F substituting for O in ZrO2 [Ccce] (under -3.6% of biaxial strain in the (110) plane, 1 in 16) was studied in DFT (LDA) (remark: doubtful), where its total magnetization of the cell equals 0.000 μB and its largest local spin magnetic moment μ_spin equals 0.000 μB.

Within rev-vdW-DF2, the (010) surface of In3GaTe4 [P-1] (20.9 Å film) is found to have an electron work function of 4.2 eV.

The (010) surface of sinoite (disilicon dinitride oxide) (film thickness 5.5 Å) was studied in DFT (r2SCAN) (remark: doubtful: it includes the strain energy of another functional's geometry), where its E_surf equals 2.3 J/m2.

Within DFT-PBE, a neutral nitrogen vacancy (V_N) (site 2 of 2) in monoclinic ScGa₂Al₃N₆ (scandium gallium aluminum nitride) [No. 12] (cell size N_atoms = 36) is found to have a calculated largest gap near EF of 1.733 eV and a calculated energy gap between occupied and unoccupied states of 0.000 eV.